{"compound": "film of P6₃mc BeO(101̄0) on R3̄m RbDyO₂(101̄1)", "method": "r2SCAN+rVV10 with HSE06 band edges", "remark": "4f levels left out", "valence offset (film less substrate) [eV]": -3.13, "conduction offset (film less substrate) [eV]": 1.43}
{"compound": "P6₃/mmc Ru(101̄1) on a Pm3̄m TlCl(110) substrate", "method": "r2SCAN+rVV10", "shortest distance across [Å]": 2.41, "interface dipole [eV]": 0.740}
{"compound": "Im-3m W(110) on R-3c Al2O3(0001), fit 3", "method": "r2SCAN+rVV10 with HSE06 band edges", "remark": "this method failed a lab check: a barrier's change between two metals on one substrate", "electron barrier [eV]": 4.68, "hole barrier [eV]": 3.52, "experiment": "W on Al2O3: Schottky barrier for electrons 3.9 eV (film, STM hot-electron injection)"}
{"compound": "I4/mmm Pt₂Si(112) on a F4̄3m AlAs(110) substrate", "method": "r2SCAN+rVV10", "shortest distance across [Å]": 2.44, "interface dipole [eV]": 0.634}
{"compound": "I4̄ Ni₃P(110) on Fm3̄m NaBr(100)", "method": "r2SCAN+rVV10 with HSE06 band edges", "remark": "this method failed a lab check: a barrier's change between two metals on one substrate", "electron barrier [eV]": 2.19, "hole barrier [eV]": 3.15}
{"compound": "Re electrode on amorphous Al₂O₃", "method": "r2SCAN with HSE06 band edges", "remark": "a learned potential made the glass; doubtful", "hole barrier [eV]": 4.01}
{"compound": "Fm-3m KF(100) on Pnma Sb2S3(100), fit 2", "method": "r2SCAN+rVV10 with HSE06 band edges", "valence offset (film less substrate) [eV]": -2.85, "conduction offset (film less substrate) [eV]": 3.76}
{"compound": "Fm3̄m K₂S(110) on a R3̄m KPrS₂(101̄4) substrate", "method": "r2SCAN+rVV10", "work of separation [J/m²]": 0.473, "shortest distance across [Å]": 2.91, "interface dipole [eV]": -0.870}